Calculated properties

When a Co atom (bonded to 4 C and Co, and to Si of the surface) of intact adsorbed Co2(CO)8 on bare CoSi2(111), ending in a Si-Co-Si trilayer (coverage 0.91 per nm²) is calculated with r2SCAN ΔSCF on r2SCAN+rVV10 geometries (remark: its lab check passed, but had no case like this; its calibration, in a metal, may not carry over; at best metastable, as a reacted form is lower; less sure for a transition metal in a compound), the EB(Co 2p3/2) (EF = 0, calibrated to one experimental line) is 780.39 eV.

We ran RPBE ΔSCF on r2SCAN+rVV10 geometries on a surface Co atom (bonded to H and 9 Co, and to C of the adsorbate; level with the adsorbate-free surface's top heavy atom; one of 2 alike) beside intact adsorbed (benzene)(1,3-cyclohexadiene)ruthenium on uncovered (0001) face of cobalt (surface coverage 1.19 nm⁻²) (remark: its lab check passed, but had no case like this; partly dissociated, with a bond stretched by over 18%; its calibration, in a metal, may not carry over; about the mean of a spin-split line) and found that its EB(Co 2p3/2) (EF = 0, calibrated to one experimental line) is 778.19 eV.

We ran HSE06 ΔSCF on r2SCAN+rVV10 geometries on a Co atom (in C7H5CoO2; bonded to 7 C) of reacted CoCp(CO)2 (turned into C7H7CoNO2 (with NH2 from the slab, on Hf)) on aminated monoclinic HfO2(001) slab with 3.8 NH2 and 3.8 OH per nm², both in bridge sites (surface coverage 0.95 nm⁻²) (remark: its lab check passed, but had no case like this; the surface is metastable, as it has a lower form; its calibration, in a metal, may not carry over; other products may be lower; less sure for a transition metal in a compound) and found that its Co 2p3/2 core ionization energy (relative to the vacuum level of the surface with no adsorbate, calibrated using one experimental peak) is 784.17 eV.

We ran PBEsol ΔSCF on r2SCAN+rVV10 geometries on a Co atom (bonded to 7 C, and to Ga of the surface) of intact adsorbed CoCp(CO)2 on bare GaAs(110) (coverage 0.74 per nm²) (remark: its lab check passed, but had no case like this; its calibration, in a metal, may not carry over; less sure, as electrons probably drifted into a level that the hole pulls down; less sure for a transition metal in a compound) and found that its Co 2p3/2 core ionization energy (relative to the vacuum level of the surface with no adsorbate, calibrated using one experimental peak) is 785.83 eV.

When a Co atom (bonded to 4 C, and to N and 2 Ta of the surface) of intact adsorbed CoCp2 on distorted cubic TaN(100) without adsorbates (surface coverage 0.65 nm⁻²) is calculated with PBEsol ΔSCF on r2SCAN+rVV10 geometries (remark: its lab check passed, but had no case like this; the thin slab distorts; the surface is metastable, as it has a lower form; partly dissociated, with a bond stretched by over 18%; the slab is probably too thin, so it may be 0.4 eV off; its calibration, in a metal, may not carry over; less sure for a transition metal in a compound), the EB(Co 2p3/2) (EF = 0, calibrated to one experimental line) is 778.05 eV.

When a Co atom (bonded to 4 C and Co) of intact adsorbed dicobalt hexacarbonyl tert-butylacetylene on beta-Si3N4 (0001) (clean surface) (surface coverage 0.67 nm⁻²) is calculated with PBEsol ΔSCF on r2SCAN+rVV10 geometries (remark: its lab check passed, but had no case like this; the surface is metastable, as it has a lower form; partly dissociated, with a bond stretched by over 18%; its calibration, in a metal, may not carry over; at best metastable, as a reacted form is lower; a bond of the surface opens; less sure for a transition metal in a compound), the Co 2p3/2 core ionization energy (relative to the vacuum level of the surface with no adsorbate, calibrated using one experimental peak) is 785.99 eV.

When a Co atom (bonded to 5 C, and to Cu of the surface; one of 2 alike) of intact adsorbed Co2(CO)8 on uncovered (111) face of copper (surface coverage 1.14 nm⁻²) is calculated with PBEsol ΔSCF on r2SCAN+rVV10 geometries (remark: its lab check passed, but had no case like this; its calibration, in a metal, may not carry over; at best metastable, as a reacted form is lower; less sure for a transition metal in a compound), the EB(Co 2p3/2) (EF = 0, calibrated to one experimental line) is 779.63 eV.

We ran RPBE ΔSCF on r2SCAN+rVV10 geometries on a Co atom (in C3CoNO4; bonded to N, 2 C and O, and to Ir of the surface) of reacted Co(CO)3(NO) (split into C2CoNO3 (on Ir) and CO (on Ir and O)) on Ir(111)-(2×2)-O (θ = 1/4, fcc sites) (surface coverage 0.98 nm⁻²) (remark: its lab check passed, but had no case like this; its calibration, in a metal, may not carry over; other products may be lower; less sure for a transition metal in a compound) and found that its EB(Co 2p3/2) (EF = 0, calibrated to one experimental line) is 778.94 eV.